monoclinic Cu(HSeO₃)₂ (copper hydrogen selenite) [P2₁/c, no. 14] by r2SCAN+rVV10 => rms displacement along one axis at 298 K (Cu) 0.111 Å, rms displacement along one axis at 298 K (H) 0.169 Å, rms displacement along one axis at 298 K (Se) 0.111 Å, rms displacement along one axis at 298 K (O) 0.135 Å
rhombohedral Cr₂(CN₂)₃ (chromium(III) carbodiimide) [R3̄c, no. 167] by DFT-r2SCAN => rms displacement along one axis at 298 K (Cr) 0.068 Å, rms displacement along one axis at 298 K (C) 0.079 Å, rms displacement along one axis at 298 K (N) 0.087 Å
monoclinic Mg₂Mn(PO₄)₂ [P2₁/c, no. 14] by r2SCAN+U => rms displacement along one axis at 298 K (Mg) 0.085 Å, rms displacement along one axis at 298 K (Mn) 0.085 Å, rms displacement along one axis at 298 K (P) 0.072 Å, rms displacement along one axis at 298 K (O) 0.093 Å
rhombohedral SnS₂ (stannic sulfide) [R3̄m, no. 166] by r2SCAN+rVV10 => rms displacement along one axis at 298 K (Sn) 0.102 Å, rms displacement along one axis at 298 K (S) 0.103 Å
monoclinic Hf(AsO₄)F [C2/m, no. 12] by DFT-r2SCAN => rms displacement along one axis at 298 K (Hf) 0.063 Å, rms displacement along one axis at 298 K (As) 0.061 Å, rms displacement along one axis at 298 K (O) 0.094 Å, rms displacement along one axis at 298 K (F) 0.102 Å
KNH2SO3 [Pbcm] by DFT-r2SCAN => rms displacement along one axis at 298 K (K) 0.148 Å, rms displacement along one axis at 298 K (N) 0.146 Å, rms displacement along one axis at 298 K (H) 0.207 Å, rms displacement along one axis at 298 K (S) 0.121 Å, rms displacement along one axis at 298 K (O) 0.159 Å
zinc-blende beryllium monoxide by DFT-r2SCAN => rms displacement along one axis at 298 K (Be) 0.063 Å, rms displacement along one axis at 298 K (O) 0.055 Å
orthorhombic HgBeS₂ [Pna2₁, no. 33] by DFT-r2SCAN => rms displacement along one axis at 298 K (Hg) 0.131 Å, rms displacement along one axis at 298 K (Be) 0.099 Å, rms displacement along one axis at 298 K (S) 0.093 Å
pyrite-type palladium dinitride [Pa3̄, no. 205] by DFT-r2SCAN => rms displacement along one axis at 298 K (Pd) 0.071 Å, rms displacement along one axis at 298 K (N) 0.081 Å
B1 potassium hydride by DFT-r2SCAN => rms displacement along one axis at 298 K (K) 0.159 Å, rms displacement along one axis at 298 K (H) 0.202 Å
tetragonal AgGaSnS₄ [I4̄, no. 82] by r2SCAN+rVV10 => rms displacement along one axis at 298 K (Ag) 0.161 Å, rms displacement along one axis at 298 K (Ga) 0.118 Å, rms displacement along one axis at 298 K (Sn) 0.109 Å, rms displacement along one axis at 298 K (S) 0.122 Å
hexagonal SmCo₃Ga₂ [P6/mmm, no. 191] by DFT-r2SCAN => rms displacement along one axis at 298 K (Sm) 0.085 Å, rms displacement along one axis at 298 K (Co) 0.080 Å, rms displacement along one axis at 298 K (Ga) 0.082 Å
CsCl-type AgZn by DFT-r2SCAN => rms displacement along one axis at 298 K (Ag) 0.124 Å, rms displacement along one axis at 298 K (Zn) 0.128 Å
cubic TiV₂O₄ [Fd3̄m, no. 227] by r2SCAN+U => rms displacement along one axis at 298 K (Ti) 0.062 Å, rms displacement along one axis at 298 K (V) 0.065 Å, rms displacement along one axis at 298 K (O) 0.077 Å
orthorhombic erbium cobaltate by r2SCAN+U => rms displacement along one axis at 298 K (Er) 0.059 Å, rms displacement along one axis at 298 K (Co) 0.049 Å, rms displacement along one axis at 298 K (O) 0.066 Å
BaIr2B2 [I4/mmm] by DFT-r2SCAN => rms displacement along one axis at 298 K (Ba) 0.091 Å, rms displacement along one axis at 298 K (Ir) 0.061 Å, rms displacement along one axis at 298 K (B) 0.080 Å
SrBe2N2 [I4/mcm] by DFT-r2SCAN => rms displacement along one axis at 298 K (Sr) 0.076 Å, rms displacement along one axis at 298 K (Be) 0.074 Å, rms displacement along one axis at 298 K (N) 0.081 Å
orthorhombic K₂Mn₃Te₄ [Ibam, no. 72] by r2SCAN+rVV10 => rms displacement along one axis at 298 K (K) 0.180 Å, rms displacement along one axis at 298 K (Mn) 0.136 Å, rms displacement along one axis at 298 K (Te) 0.138 Å
CsLi2(OH)3 [P21/m] by DFT-r2SCAN => rms displacement along one axis at 298 K (Cs) 0.135 Å, rms displacement along one axis at 298 K (Li) 0.131 Å, rms displacement along one axis at 298 K (O) 0.135 Å, rms displacement along one axis at 298 K (H) 0.187 Å
monoclinic Sr₃CoRhO₆ [C2/c, no. 15] by r2SCAN+U => rms displacement along one axis at 298 K (Sr) 0.076 Å, rms displacement along one axis at 298 K (Co) 0.095 Å, rms displacement along one axis at 298 K (Rh) 0.059 Å, rms displacement along one axis at 298 K (O) 0.088 Å
monoclinic Ba₂Hf₃O₈ [C2/m, no. 12] by DFT-r2SCAN => rms displacement along one axis at 298 K (Ba) 0.086 Å, rms displacement along one axis at 298 K (Hf) 0.071 Å, rms displacement along one axis at 298 K (O) 0.088 Å
francisite-type BiCu₃O₂(SeO₃)₂I by r2SCAN+rVV10 => rms displacement along one axis at 298 K (Bi) 0.087 Å, rms displacement along one axis at 298 K (Cu) 0.101 Å, rms displacement along one axis at 298 K (Se) 0.093 Å, rms displacement along one axis at 298 K (I) 0.118 Å, rms displacement along one axis at 298 K (O) 0.116 Å
orthorhombic YF₃ (yttrium(III) fluoride) [Cmcm, no. 63] by DFT-r2SCAN => rms displacement along one axis at 298 K (Y) 0.068 Å, rms displacement along one axis at 298 K (F) 0.088 Å
trigonal CaPtF₆ (calcium hexafluoroplatinate(IV)) [P3̄1c, no. 163] by DFT-r2SCAN => rms displacement along one axis at 298 K (Ca) 0.118 Å, rms displacement along one axis at 298 K (Pt) 0.101 Å, rms displacement along one axis at 298 K (F) 0.146 Å